{"compound": "orthorhombic V₂Al₃Zn₃", "space_group": "#21", "method": "DFT-PBEsol", "remark": "doubtful: the cell and its end members may not have kept one structure", "formation energy referenced to the I4/mmm phases of VAl₃ and VZn₃ [meV atom⁻¹]": -2.888}